Computed values

According to PET-OMAD-S (machine-learned potential), a neutral Ge interstitial (Ge_i) in PbGe2Br6 [R-3m, rhombohedral] (36-atom cell, from the pure elements) (remark: doubtful: it includes the strain energy of another functional's geometry) has an E_f of 2.1 eV. At the DFT-HSE06 level, a neutral vacant Ag site (VAg) (site 1 of 3) in Sc6IrAg5 [C2/m, monoclinic] (36-atom cell, from the pure elements) (remark: doubtful: it includes the strain energy of another functional's geometry) shows an E_f of 1.0 eV. According to DFT-r2SCAN, a neutral Ca-on-Zn antisite in SrCaNiZn [R3m] (28-atom cell, from the pure elements) has an E_f of 1.7 eV. At the PET-OMAD-S (machine-learned potential) level, a neutral H interstitial defect (H_i) in rock-salt LaSb [Fm-3m, cubic] (32-atom cell, Sb-rich) shows an E_f of -0.7 eV.